Relaxed structures from a DFT study of these cases:
- solid Tb(bipy)(hfac)3; molecular crystal, an ordered model of a disordered crystal
- gaseous Tb(bipy)(hfac)3; an ordered model of a disordered crystal

They can include metastable forms, forms that only their symmetry keeps from distorting, and reference structures, such as a clean host or a free molecule. Many lattices were held, and may come from another functional.

The crystal (TbC25H11N2O6F18), relaxed in rev-vdW-DF2 with the lattice free:
{"group": "P-1", "cell": {"a": 11.784, "b": 15.657, "c": 17.624, "alpha": 78.53, "beta": 77.44, "gamma": 72.12}, "sites": [["C", "2i", 0.0085, 0.3925, 0.1026], ["C", "2i", 0.0144, 0.5713, 0.8274], ["C", "2i", 0.039, 0.6264, 0.2705], ["C", "2i", 0.0641, 0.8862, 0.6326], ["C", "2i", 0.0769, 0.6548, 0.1815], ["C", "2i", 0.0944, 0.9038, 0.0654], ["C", "2i", 0.1056, 0.4078, 0.0369], ["C", "2i", 0.1072, 0.5887, 0.7679], ["C", "2i", 0.1286, 0.927, 0.1369], ["C", "2i", 0.1378, 0.3409, 0.4194], ["C", "2i", 0.1428, 0.9, 0.9243], ["C", "2i", 0.1481, 0.8533, 0.4939], ["C", "2i", 0.1482, 0.675, 0.8511], ["C", "2i", 0.1576, 0.9279, 0.9914], ["C", "2i", 0.1726, 0.8504, 0.569], ["C", "2i", 0.1764, 0.641, 0.78], ["C", "2i", 0.1778, 0.4638, 0.0377], ["C", "2i", 0.1992, 0.6524, 0.1556], ["C", "2i", 0.2047, 0.12, 0.6616], ["C", "2i", 0.205, 0.3784, 0.9114], ["C", "2i", 0.2075, 0.8384, 0.3497], ["C", "2i", 0.2154, 0.5754, 0.5145], ["C", "2i", 0.2267, 0.9239, 0.8478], ["C", "2i", 0.2415, 0.8308, 0.4309], ["C", "2i", 0.2439, 0.6753, 0.0762], ["C", "2i", 0.2453, 0.0974, 0.586], ["C", "2i", 0.2526, 0.1753, 0.0866], ["C", "2i", 0.2661, 0.4761, 0.973], ["C", "2i", 0.2686, 0.1641, 0.6909], ["C", "2i", 0.273, 0.3363, 0.3958], ["C", "2i", 0.2797, 0.4331, 0.9083], ["C", "2i", 0.283, 0.1727, 0.1681], ["C", "2i", 0.3218, 0.3493, 0.3158], ["C", "2i", 0.3241, 0.1558, 0.949], ["C", "2i", 0.337, 0.5989, 0.4946], ["C", "2i", 0.347, 0.1214, 0.5405], ["C", "2i", 0.3477, 0.159, 0.0228], ["C", "2i", 0.3586, 0.0373, 0.4296], ["C", "2i", 0.3681, 0.1866, 0.642], ["C", "2i", 0.3798, 0.6696, 0.0524], ["C", "2i", 0.3975, 0.0969, 0.4608], ["C", "2i", 0.4115, 0.5779, 0.4236], ["C", "2i", 0.4132, 0.0146, 0.3553], ["C", "2i", 0.4154, 0.4125, 0.6852], ["C", "2i", 0.4335, 0.1281, 0.8837], ["C", "2i", 0.4449, 0.343, 0.2914], ["C", "2i", 0.4601, 0.8894, 0.6522], ["C", "2i", 0.483, 0.3937, 0.602], ["C", "2i", 0.4881, 0.3677, 0.2027], ["C", "2i", 0.494, 0.9485, 0.6864], ["F", "2i", 0.0134, 0.6984, 0.3099], ["F", "2i", 0.0304, 0.9548, 0.192], ["F", "2i", 0.0451, 0.0964, 0.3904], ["F", "2i", 0.0605, 0.4042, 0.7148], ["F", "2i", 0.064, 0.8272, 0.7], ["F", "2i", 0.0708, 0.9661, 0.6494], ["F", "2i", 0.0747, 0.3774, 0.3589], ["F", "2i", 0.0852, 0.3893, 0.4794], ["F", "2i", 0.0887, 0.8454, 0.3531], ["F", "2i", 0.1249, 0.6541, 0.5206], ["F", "2i", 0.1271, 0.2544, 0.4437], ["F", "2i", 0.129, 0.5593, 0.3016], ["F", "2i", 0.1886, 0.9918, 0.1179], ["F", "2i", 0.1965, 0.5344, 0.4593], ["F", "2i", 0.2034, 0.8501, 0.1706], ["F", "2i", 0.2043, 0.8984, 0.7849], ["F", "2i", 0.2048, 0.5206, 0.5845], ["F", "2i", 0.2109, 0.2468, 0.2012], ["F", "2i", 0.2178, 0.0142, 0.832], ["F", "2i", 0.2317, 0.9137, 0.3026], ["F", "2i", 0.2632, 0.0979, 0.2172], ["F", "2i", 0.2739, 0.7649, 0.3145], ["F", "2i", 0.3126, 0.3859, 0.7054], ["F", "2i", 0.3447, 0.88, 0.8554], ["F", "2i", 0.3865, 0.5021, 0.6921], ["F", "2i", 0.3977, 0.7413, 0.9985], ["F", "2i", 0.3999, 0.1716, 0.165], ["F", "2i", 0.4022, 0.3792, 0.158], ["F", "2i", 0.4134, 0.6977, 0.8241], ["F", "2i", 0.4222, 0.1897, 0.8173], ["F", "2i", 0.4333, 0.6667, 0.1141], ["F", "2i", 0.4397, 0.046, 0.8646], ["F", "2i", 0.4403, 0.5926, 0.0187], ["F", "2i", 0.4588, 0.8793, 0.0959], ["F", "2i", 0.4797, 0.553, 0.8114], ["F", "2i", 0.4881, 0.3662, 0.7397], ["H", "2i", 0.0402, 0.4698, 0.1814], ["H", "2i", 0.0549, 0.8737, 0.4844], ["H", "2i", 0.1247, 0.1026, 0.6974], ["H", "2i", 0.125, 0.5613, 0.7128], ["H", "2i", 0.1654, 0.4981, 0.0883], ["H", "2i", 0.197, 0.0622, 0.5625], ["H", "2i", 0.1989, 0.7172, 0.863], ["H", "2i", 0.2119, 0.3437, 0.8618], ["H", "2i", 0.222, 0.9669, 0.9858], ["H", "2i", 0.2417, 0.1813, 0.7505], ["H", "2i", 0.2503, 0.6563, 0.7353], ["H", "2i", 0.2603, 0.6325, 0.1983], ["H", "2i", 0.2626, 0.3664, 0.2724], ["H", "2i", 0.2871, 0.0077, 0.4634], ["H", "2i", 0.3232, 0.5194, 0.9729], ["H", "2i", 0.347, 0.4416, 0.8563], ["H", "2i", 0.3841, 0.968, 0.3304], ["H", "2i", 0.3847, 0.5425, 0.3862], ["H", "2i", 0.3878, 0.8587, 0.6825], ["H", "2i", 0.4203, 0.2216, 0.6623], ["H", "2i", 0.4405, 0.1456, 0.0315], ["H", "2i", 0.4489, 0.9651, 0.7446], ["N", "2i", 0.0581, 0.6595, 0.9083], ["N", "2i", 0.121, 0.365, 0.9741], ["N", "2i", 0.4056, 0.1678, 0.568], ["N", "2i", 0.4872, 0.1334, 0.4195], ["O", "2i", 0.007, 0.3208, 0.859], ["O", "2i", 0.0169, 0.8591, 0.0822], ["O", "2i", 0.0725, 0.8552, 0.9196], ["O", "2i", 0.1414, 0.1906, 0.0861], ["O", "2i", 0.1859, 0.6986, 0.0193], ["O", "2i", 0.2219, 0.1722, 0.9283], ["O", "2i", 0.2748, 0.8241, 0.5908], ["O", "2i", 0.3286, 0.3187, 0.4532], ["O", "2i", 0.3538, 0.6402, 0.5444], ["O", "2i", 0.3544, 0.8064, 0.4313], ["O", "2i", 0.4401, 0.3515, 0.5665], ["O", "2i", 0.473, 0.6798, 0.6664], ["Tb", "2i", 0.0226, 0.2403, 0.9864], ["Tb", "2i", 0.4693, 0.7418, 0.532]]}

A free molecule (25 C, 18 F, 11 H, 2 N, 6 O and 1 Tb atoms), relaxed in rev-vdW-DF2:
63
pbc="F F F"
H -0.373 4.503 4.082
H 4.366 4.058 -1.027
H -1.87 2.489 4.353
H 4.402 1.869 -2.282
H 1.324 4.503 2.274
H 2.667 4.393 0.748
H -3.941 2.909 -0.286
H 1.64 -4.118 2.15
H -0.004 -3.568 -3.708
H -1.602 0.586 2.747
H 2.68 0.147 -1.716
F -5.6 1.565 0.757
F -5.132 -0.577 0.637
F -4.427 0.605 2.351
F -0.754 4.564 -0.934
F -1.458 3.858 -2.895
F -2.888 4.687 -1.451
F 0.319 -4.049 4.124
F -1.645 -3.362 3.415
F -0.344 -1.994 4.539
F 3.409 -4.65 0.66
F 4.221 -2.768 -0.135
F 2.797 -3.944 -1.328
F -2.743 -4.46 -1.243
F -1.346 -5.271 -2.73
F -0.752 -5.151 -0.617
F 2.417 -0.784 -4.199
F 1.305 -2.349 -5.266
F 0.528 -0.295 -5.21
O -2.464 -0.013 0.35
O -0.926 1.763 -1.137
O -0.274 -1.402 1.86
O 1.663 -1.677 -0.124
O -1.097 -2.313 -0.818
O 0.331 -0.514 -2.403
C -0.29 3.647 3.41
C 3.645 3.269 -0.803
C -1.121 2.539 3.563
C 3.668 2.065 -1.501
C 0.661 3.648 2.393
C 2.691 3.457 0.193
C -3.133 2.184 -0.318
C 1.293 -3.2 1.685
C -0.136 -2.797 -2.954
C -0.979 1.48 2.67
C 2.713 1.1 -1.188
C 0.754 2.543 1.538
C 1.77 2.439 0.463
C -3.306 0.928 0.28
C -1.938 2.502 -0.979
C 0.253 -2.472 2.28
C 1.929 -2.729 0.528
C -0.864 -3.086 -1.789
C 0.398 -1.523 -3.168
N -0.076 1.483 1.677
N 1.783 1.282 -0.239
C -4.639 0.629 0.998
C -1.775 3.915 -1.578
C -0.352 -2.985 3.603
C 3.1 -3.539 -0.061
C -1.438 -4.506 -1.607
C 1.163 -1.249 -4.478
Tb -0.206 -0.261 -0.16

A free molecule (25 C, 18 F, 11 H, 2 N, 6 O and 1 Tb atoms), relaxed in rev-vdW-DF2:
63
pbc="F F F"
H 0.509 4.198 4.346
H -4.307 -0.852 4.124
H 1.945 4.42 2.282
H -4.4 -2.165 1.971
H -1.201 2.405 4.432
H -2.583 0.912 4.378
H 3.914 -0.048 2.92
H -1.643 2.028 -4.193
H -0.132 -3.919 -3.354
H 1.611 2.776 0.422
H -2.703 -1.669 0.204
F 5.539 1.017 1.571
F 5.213 0.517 -0.541
F 4.397 2.384 0.285
F 0.661 -0.857 4.531
F 1.648 -2.732 3.943
F 2.834 -1.077 4.77
F 1.711 3.276 -3.477
F 0.353 4.469 -2.226
F -0.229 3.924 -4.276
F -3.512 0.621 -4.585
F -4.211 -0.268 -2.701
F -2.807 -1.372 -3.983
F 1.059 -3.029 -5.187
F 0.67 -0.866 -5.106
F 2.625 -1.659 -4.485
F -0.523 -5.234 -0.001
F -2.436 -4.238 -0.429
F -1.417 -5.385 -2.001
O 2.48 0.333 -0.068
O 0.946 -1.059 1.781
O 0.329 1.788 -1.515
O -1.662 -0.161 -1.677
O 1.053 -0.983 -2.303
O -0.361 -2.425 -0.38
C 0.394 3.512 3.506
C -3.599 -0.658 3.316
C 1.192 3.637 2.371
C -3.653 -1.389 2.132
C -0.564 2.503 3.555
C -2.63 0.33 3.459
C 3.122 -0.152 2.185
C -1.286 1.587 -3.267
C 0.036 -3.124 -2.634
C 1.013 2.723 1.335
C -2.711 -1.115 1.143
C -0.696 1.627 2.47
C -1.724 0.56 2.417
C 3.305 0.356 0.89
C 1.942 -0.831 2.524
C -0.213 2.181 -2.588
C -1.938 0.464 -2.743
C 0.769 -1.989 -3.014
C -0.459 -3.255 -1.333
N 0.106 1.736 1.385
N -1.765 -0.175 1.281
C 4.634 1.064 0.554
C 1.786 -1.382 3.956
C 0.405 3.473 -3.159
C -3.131 -0.13 -3.517
C 1.29 -1.898 -4.463
C -1.211 -4.546 -0.951
Tb 0.217 -0.179 -0.28
